- Cs2PuCl6 in P-3m1: DFT (r2SCAN) computed width of the largest electronic gap close to E$_{F}$ 0.875 eV, computed ε(lowest unoccupied) − ε(highest occupied) 0.875 eV